First-principles data

compound & symmetry & theory & calculated smallest direct gap [eV] \\
\hline
inverse spinel Zn2SnO4 & Imma & rev-vdW-DF2 & 0.669 \\